At the ωB97M-V//ωB97X-D3(BJ) level, the gas-phase reaction SiHCl₃ + (CH₃)₂NNH₂ → SiCl₃NHN(CH₃)₂ + H₂ shows an Eckart tunnelling correction κ for the highest-energy TS at 100 °C of 7.7, an Eckart tunnelling correction κ for the highest-energy TS at 200 °C of 2.9, an Eckart tunnelling correction κ for the highest-energy TS at 300 °C of 2 and an Eckart tunnelling correction κ for the highest-energy TS at 400 °C of 1.6.

At the ωB97M-V//ωB97X-D3(BJ) level, the homogeneous gas reaction in which MoF₅ and BH₃ swap ligands to yield MoHF₄ and BH₂F shows an Eckart tunnelling correction κ for the highest-energy TS at 100 °C of 1, an Eckart tunnelling correction κ for the highest-energy TS at 200 °C of 1, an Eckart tunnelling correction κ for the highest-energy TS at 300 °C of 1 and an Eckart tunnelling correction κ for the highest-energy TS at 400 °C of 1.

According to ωB97M-V//ωB97X-D3(BJ), the gas-phase ligand exchange WOCl4 + Si2H6 → WH(O)Cl3 + SiH3SiH2Cl has an Eckart tunnelling correction κ for the highest-energy TS at 100 °C of 1, an Eckart tunnelling correction κ for the highest-energy TS at 200 °C of 1, an Eckart tunnelling correction κ for the highest-energy TS at 300 °C of 1 and an Eckart tunnelling correction κ for the highest-energy TS at 400 °C of 1.

According to ωB97M-V//ωB97X-D3(BJ), the gas-phase ligand redistribution reaction Si(CH₃)₃(N(CH₃)₂) + SiH₂Cl₂ → SiCl(CH₃)₂(N(CH₃)₂) + SiH₂ClCH₃ has an Eckart tunnelling correction κ for the highest-energy TS at 100 °C of 1, an Eckart tunnelling correction κ for the highest-energy TS at 200 °C of 1, an Eckart tunnelling correction κ for the highest-energy TS at 300 °C of 1 and an Eckart tunnelling correction κ for the highest-energy TS at 400 °C of 1.

According to ωB97M-V//ωB97X-D3(BJ), the gas-phase protolysis Cu(iPr-amd) + CH3OH → Cu(CH3O) + HiPr-amd (HiPr-amd: N,N'-diisopropylacetamidine, iPr-amd: N,N'-diisopropylacetamidinate) has an Eckart tunnelling correction κ for the highest-energy TS at 100 °C of 1, an Eckart tunnelling correction κ for the highest-energy TS at 200 °C of 1, an Eckart tunnelling correction κ for the highest-energy TS at 300 °C of 1 and an Eckart tunnelling correction κ for the highest-energy TS at 400 °C of 1.

At the ωB97M-V//ωB97X-D3(BJ) level, the homogeneous gas reaction in which BCl₃ and Zn(C₂H₅)₂ swap ligands to yield BCl₂CH₂CH₃ and Zn(C₂H₅)Cl shows an Eckart tunnelling correction κ for the highest-energy TS at 100 °C of 1.1, an Eckart tunnelling correction κ for the highest-energy TS at 200 °C of 1, an Eckart tunnelling correction κ for the highest-energy TS at 300 °C of 1 and an Eckart tunnelling correction κ for the highest-energy TS at 400 °C of 1.

At the ωB97M-V//ωB97X-D3(BJ) level, the gas-phase reaction Al(CH3CH(CH3)O)(CH3)2 + SiCl(OSiH3)3 → Al(CH3)2Cl + Si(OSiH3)3(OCH(CH3)2) (second reactant: a molecular model of a chloride; surface modeled: silica) shows an Eckart tunnelling correction κ for the highest-energy TS at 100 °C of 1, an Eckart tunnelling correction κ for the highest-energy TS at 200 °C of 1, an Eckart tunnelling correction κ for the highest-energy TS at 300 °C of 1 and an Eckart tunnelling correction κ for the highest-energy TS at 400 °C of 1.

At the ωB97M-V//ωB97X-D3(BJ) level, the gas-phase silylation TiCl4 + SiH2Cl2 → Ti(SiHCl2)Cl3 + HCl shows an Eckart tunnelling correction κ for the highest-energy TS at 100 °C of 1.2, an Eckart tunnelling correction κ for the highest-energy TS at 200 °C of 1.1, an Eckart tunnelling correction κ for the highest-energy TS at 300 °C of 1.1 and an Eckart tunnelling correction κ for the highest-energy TS at 400 °C of 1.

At the ωB97M-V//ωB97X-D3(BJ) level, the gas-phase protolysis RuCp2 + CH3OH → Ru(CH3O)Cp + CpH shows an Eckart tunnelling correction κ for the highest-energy TS at 100 °C of 1, an Eckart tunnelling correction κ for the highest-energy TS at 200 °C of 1, an Eckart tunnelling correction κ for the highest-energy TS at 300 °C of 1 and an Eckart tunnelling correction κ for the highest-energy TS at 400 °C of 1.

According to ωB97M-V//ωB97X-D3(BJ), the gas-phase reaction MoOF4 + HOSiH2OSiH2OH → Mo(OSiH2OSiH2OH)(OH)F4 (path: proton relay through the neighboring OH; second reactant: a molecular model of a pair of neighbouring silanols; surface modeled: silica) has an Eckart tunnelling correction κ for the highest-energy TS at 100 °C of 1.1, an Eckart tunnelling correction κ for the highest-energy TS at 200 °C of 1, an Eckart tunnelling correction κ for the highest-energy TS at 300 °C of 1 and an Eckart tunnelling correction κ for the highest-energy TS at 400 °C of 1.

According to ωB97M-V//ωB97X-D3(BJ), the gas-phase reaction WF6 + Si(OH)(CH3)(OSiH3)2 → W(OSi(CH3)(OSiH3)2)F5 + HF (second reactant: a molecular model of a silanol beside a methyl; surface modeled: a low-k organosilicate) has an Eckart tunnelling correction κ for the highest-energy TS at 100 °C of 1.1, an Eckart tunnelling correction κ for the highest-energy TS at 200 °C of 1.1, an Eckart tunnelling correction κ for the highest-energy TS at 300 °C of 1 and an Eckart tunnelling correction κ for the highest-energy TS at 400 °C of 1.

According to ωB97M-V//ωB97X-D3(BJ), the gas-phase reaction Al(CH3CH(CH3)O)(CH3)2 + Si(OH)(NH2)3 → Al(CH3CH(CH3)O)(OSi(NH2)3)(CH3) + CH4 (second reactant: a molecular model of a silanol on nitride; surface modeled: silicon nitride) has an Eckart tunnelling correction κ for the highest-energy TS at 100 °C of 1, an Eckart tunnelling correction κ for the highest-energy TS at 200 °C of 1, an Eckart tunnelling correction κ for the highest-energy TS at 300 °C of 1 and an Eckart tunnelling correction κ for the highest-energy TS at 400 °C of 1.

At the ωB97M-V//ωB97X-D3(BJ) level, the gas-phase protolysis NiCl2 + HCOOH → Ni(HCOO)Cl + HCl shows an Eckart tunnelling correction κ for the highest-energy TS at 100 °C of 1, an Eckart tunnelling correction κ for the highest-energy TS at 200 °C of 1, an Eckart tunnelling correction κ for the highest-energy TS at 300 °C of 1 and an Eckart tunnelling correction κ for the highest-energy TS at 400 °C of 1.

According to ωB97M-V//ωB97X-D3(BJ), the gas-phase reaction SiCl(CH3)3 + Si(OOH)(OSiH3)3 → Si(CH3)3(OOSi(OSiH3)3) + HCl (second reactant: a molecular model of a hydroperoxide; surface modeled: silica) has an Eckart tunnelling correction κ for the highest-energy TS at 100 °C of 1, an Eckart tunnelling correction κ for the highest-energy TS at 200 °C of 1, an Eckart tunnelling correction κ for the highest-energy TS at 300 °C of 1 and an Eckart tunnelling correction κ for the highest-energy TS at 400 °C of 1.

At the ωB97M-V//ωB97X-D3(BJ) level, the gas-phase abstraction reaction of H atoms with HfF₄ to give HfF₃ and HF shows an Eckart tunnelling correction κ for the highest-energy TS at 100 °C of 1, an Eckart tunnelling correction κ for the highest-energy TS at 200 °C of 1, an Eckart tunnelling correction κ for the highest-energy TS at 300 °C of 0.99 and an Eckart tunnelling correction κ for the highest-energy TS at 400 °C of 0.98.

According to ωB97M-V//ωB97X-D3(BJ), the addition reaction MoO₂F₂ + CH₃OH → MoO(CH₃O)(OH)F₂ in the gas phase has an Eckart tunnelling correction κ for the highest-energy TS at 100 °C of 4.8, an Eckart tunnelling correction κ for the highest-energy TS at 200 °C of 2.5, an Eckart tunnelling correction κ for the highest-energy TS at 300 °C of 1.8 and an Eckart tunnelling correction κ for the highest-energy TS at 400 °C of 1.6.